Sc3Ni8Ge (R3m) by DFT (r2SCAN) → mean atoms-in-molecules (AIM) charge on Sc 1.54 e, mean atoms-in-molecules (AIM) charge on Ni -0.54 e, mean atoms-in-molecules (AIM) charge on Ge -0.28 e
tetragonal Cs$_4$OsO$_4$ (cesium osmium oxide) (I4/m, no. 87) by hybrid DFT (HSE06) → computed E$_g$ (direct) 2.25 eV
triclinic Li$_3$AlMo$_2$O$_{14}$As$_2$ (P$\bar{1}$, no. 2) by DFT (r2SCAN) → density of states effective mass for electrons 4.8 m_e, N$_C$ (300 K) 2.7e+20 cm^-3, energy separation to the next conduction band 0.07 eV, effective mass of a hole (m*$_h$) 4.9 m_e, density of states effective mass of holes 7.5 m_e, effective density of states in the valence band at 300 K 5.1e+20 cm^-3
tetragonal Y$_5$Ag$_2$Te (yttrium silver telluride) (I4/mcm, no. 140) by DFT (r2SCAN) → shear modulus 25.9 GPa, modulus of elasticity in tension 67.8 GPa, transverse contraction ratio 0.31, ρ 6.04 g/cm³, bulk modulus (K) 58.8 GPa, A$_U$ 0.53